Calculated properties

ordered HgTe0.75Se0.25 (P-43m), Sb_Se defect, 1 out of 4
functional: vdW-DF-cx
remark: doubtful: it includes the strain energy of another functional's geometry
energy of substitution: 1.11 eV

cubic Mn3Ga (Fm-3m), Ti substituting for Mn (next to 8 Mn), 1 in 24
functional: MACE-MPA-0 (machine-learned potential)
remark: not the ground state
energy of substitution: -1.07 eV

ordered Ta1.5Nb1.5CB2 (P-3m1), O_C defect, 1 out of 6
functional: PBEsol
energy of substitution: -2.88 eV

NiCuZn2 (Pmmm), Pd substituting for Ni, under -2.4% of biaxial strain in the (010) plane ({001} on the underlying tetragonal axes), 1 in 8
functional: SevenNet-0 (machine-learned potential)
energy of substitution: -0.45 eV

TiPBr (P3m1), Si_P defect, 1 out of 9
functional: rVV10
energy of substitution: 2.31 eV

Y2PCl3 (P4/mmm), S substituting for P, 1 in 4
functional: PBEsol
energy of substitution: -2.20 eV

ordered In0.5Ga0.25Al0.25As (R3m), Si_Ga defect, 1 out of 4
functional: PBEsol
remark: doubtful: it includes the strain energy of another functional's geometry
energy of substitution: 1.15 eV

ordered Ge1.5Si1.5N4 (P-6), C_N defect (next to 3 Ge), 1 out of 16
functional: optB86b-vdW
remark: doubtful: it includes the strain energy of another functional's geometry
energy of substitution: 2.76 eV

barium aluminum tantalate (P4/mmm), Zn_Al defect, 1 out of 4
functional: PBE
remark: doubtful
energy of substitution: 4.53 eV

β-silicon nitride (P63/m), C_N defect (site 1 of 2), 1 out of 24
functional: PBEsol
energy of substitution: 3.74 eV

thorium hexaboride (Pm-3m), Zr_Th defect, 1 out of 4
functional: r²SCAN
remark: doubtful
energy of substitution: 2.45 eV

wurtzite aluminium phosphide (P63mc), Te_P defect, 1 out of 18
functional: LDA
remark: doubtful: it includes the strain energy of another functional's geometry
energy of substitution: 1.54 eV

TaWSSe3 (P3m1), substitutional vanadium impurity at the Ta site, 1 out of 4
functional: PBE+D3(BJ)
energy of substitution: 0.45 eV

Sr3LaSi8 (R32), Ge substituting for Si (site 1 of 2), 1 in 16
functional: optB88-vdW
remark: doubtful: it includes the strain energy of another functional's geometry
energy of substitution: -0.09 eV

BeZnO2 (I-42d), Bi substituting for Zn, 1 in 8
functional: PBEsol
remark: doubtful
energy of substitution: 4.49 eV

ordered HfSe0.5Te1.5 (P3m1), Sb_Te defect (site 3 of 3), 1 out of 12
functional: r²SCAN+rVV10
energy of substitution: 1.54 eV